Computed values

hybrid DFT (HSE06) run on In4P2AsSb (space group I-4) finished: calculated bandgap = 0.77 eV
DFT (PBEsol) run on monoclinic barium bismuth oxide (space group No. 12) finished: electronic density of states near the Fermi level (within about 0.4 eV) = 0.085 states/eV per atom
hybrid DFT (HSE06) run on Cs2AuCuSe2 (space group C2/m) finished: lattice constant a = 15.76 Å, unit-cell edge length b = 5.501 Å, lattice constant c = 5.467 Å, ρ = 4.797 g/cm³, avg. NN distance rNN = 2.774 Å, angle between the a and c axes of the conventional cell = 90.82 degrees
PET-OMAD-S (machine-learned potential) run on tetragonal Y2ScGaC (space group No. 123) finished: E_form = -0.58 eV/atom
TPSS run on Ru2Ni4Al2C (space group P4/mmm) finished: electronic density of states near the Fermi level (within about 0.4 eV) = 0.761 states/eV per atom
DFT (r2SCAN) run on cubic Ti3Ge (space group No. 223) finished: lattice constant a = 5.037 Å, ρ = 5.618 g/cm³, avg. NN distance rNN = 2.593 Å, average nearest-neighbor distance around Ti (CN = 14) = 2.927 Å
mBEEF run on NbMoAs4 (space group P2/m), 1 + 1 superlattice finished: calculated bandgap = 0.00 eV
PET-OMat-S (machine-learned potential) run on tetragonal Ba4GeP (space group No. 123) finished: bulk modulus B = 24 GPa
DFT (r2SCAN) run on tetragonal YGaSiGe (space group No. 123), superlattice, 1/1 stacking finished: ρ = 5.671 g/cm³, avg. NN distance rNN = 2.919 Å, lattice constant a = 4.236 Å, lattice constant c = 8.462 Å, average nearest-neighbor distance around Ge (CN = 12) = 3.051 Å, average nearest-neighbor distance around Si (CN = 12) = 2.940 Å
WC run on rhombohedral ordered Ta1.5Nb1.5Zn (space group No. 148), superlattice, 2/2 stacking finished: electronic density of states near the Fermi level (within about 0.4 eV) = 1.205 states/eV per atom
hybrid DFT (HSE06) run on rhombohedral ZrTl3Cd3 (space group No. 160), superlattice, 2/2 stacking finished: calculated bandgap = 0.00 eV
DFT-LDA run on orthorhombic RbTlF2 (space group No. 51), superlattice, 4/4 stacking finished: mh* (harmonic average over directions) = 0.799 m_0
SOGGA run on tetragonal Sr2Mg2BiSb (space group No. 107), superlattice, 1/1 stacking finished: cell volume per atom = 29.4 Å³/atom
PET-OMAD-S (machine-learned potential) run on monoclinic ordered Sc3Hf0.5Zr0.5 (space group No. 6), superlattice, 1/1 stacking finished: Debye temperature derived from elastic moduli = 284.8 K
hybrid DFT (HSE06) run on A15 V3Pd finished: calculated bandgap = 0.00 eV; vs lab value: band gap 0 eV (A15, a metal, no gap)
PBE0-1/3 run on LiTaO2 (space group P63/mmc) finished: calculated bandgap = 3.92 eV